Simulation summary

* tetragonal MgHfZn (P4/nmm): GGA-PBEsol bulk modulus 71 GPa
* rhombohedral Ag₂AuZn₃ (R3̄m): GGA-PBEsol bulk modulus 117 GPa
* rhombohedral Ti₂IrNi₃ (R3̄m): GGA-PBEsol bulk modulus 224 GPa
* Sr2CuGa3 (Pmm2): PET-OMAD-S (machine-learned potential) bulk modulus 43 GPa
* Mg2Cd3SeS4 (Cm): GGA-PBEsol bulk modulus 57 GPa
* Ta4Ni3 (P6/mmm): GGA-PBEsol bulk modulus 229 GPa
* cubic ZnGaAl (F4̄3m): SevenNet-0 (machine-learned potential) bulk modulus 60 GPa
* MgAg2Sn (P4/mmm): r²SCAN bulk modulus 76 GPa
* tetragonal WNb₂Rh₃ (P4/mmm): GGA-PBEsol bulk modulus 266 GPa
* monoclinic W₄NbMo₃ (Cm): GGA-PBEsol bulk modulus 289 GPa
* rhombohedral TaNb₃C₃ (R3m): GGA-PBEsol bulk modulus 278 GPa
* monoclinic CoNi₃Pd₂ (P2/m): GGA-PBEsol bulk modulus 217 GPa